{"formula": "P21/c monoclinic phase of HfO₂ with La dopants at 6.25% of cation sites and charge-neutralizing O vacancies at 1.56% of sites", "case": "polar-phase (111) in-plane lattice, ε_∥ = +3%, this phase in its lowest-energy epitaxial orientation, single quasirandom Hf₃₀La₂O₆₃ supercell", "xc": "r2SCAN+rVV10", "density (ρ) [g/cc]": 10.054, "effective frequency of the polar lattice vibrations [cm-1]": 320}
{"formula": "polar orthorhombic (Pca21) HfO2 with Mg on 6.25% of the cation sites and compensating vacancies on 3.12% of the O sites", "case": "(111) film at -2% biaxial strain, one quasi-random Hf30Mg2O62 cell", "xc": "r2SCAN+rVV10", "density (ρ) [g/cc]": 10.249, "effective frequency of the polar lattice vibrations [cm-1]": 314}
{"formula": "polar orthorhombic (Pca21) HfO2 with Y on 12.5% of the cation sites and W on 6.25% of the cation sites", "case": "stress-free, one quasi-random Hf26Y4W2O64 cell", "xc": "r2SCAN+rVV10", "density (ρ) [g/cc]": 9.814, "effective frequency of the polar lattice vibrations [cm-1]": 296}
{"formula": "HfO₂ in the monoclinic P21/c phase, Y substituting on 3.12% of cation sites and F on 1.56% of anion sites", "case": "zero external stress, random alloy modelled by one Hf₃₁YO₆₃F SQS", "xc": "r2SCAN+rVV10", "density (ρ) [g/cc]": 10.012, "effective frequency of the polar lattice vibrations [cm-1]": 344}
{"formula": "polar orthorhombic (Pca21) HfO2 with Sr on 3.12% of the cation sites and Mo on 3.12% of the cation sites", "case": "stress-free, one quasi-random Hf30SrMoO64 cell", "xc": "r2SCAN+rVV10", "density (ρ) [g/cc]": 10.195, "effective frequency of the polar lattice vibrations [cm-1]": 298}
{"formula": "solid Mn(C17H29)(C13H23) (C17H29 has SMILES CC(C)(C)c1cc(C(C)(C)C)[c-](C(C)(C)C)c1, C13H23 has SMILES C=C(C=C([CH2-])C(C)(C)C)C(C)(C)C)", "case": "molecular crystal, space group P21/c, 4 formula units per primitive cell", "xc": "rev-vdW-DF2", "D_calc [g/cc]": 1.144, "unique-axis length [Å]": 9.649}
{"formula": "solid Zr(C5H9N2)4 (C5H9N2 has SMILES CC(=N)C=C(C)[NH-])", "case": "molecular solid, space group: P21/c, formula units per primitive cell: 8", "xc": "rev-vdW-DF2", "D_calc [g/cc]": 1.394, "unique-axis length [Å]": 8.210}
{"formula": "cubic nickel monoaluminide", "sg": "Pm3̄m", "case": "randomly distributed substitutional B on Al sites, Al-site fraction 12%, overall site fraction 6.1/100", "xc": "DFT-PBEsol", "remark": "many defects may have changed form on relaxing", "D_calc [g/cc]": 6.10, "ΔV/V_0 vs. the defect-free crystal with equal site count (uncertainty ≥ 0.5 percentage points) [%]": -2.6}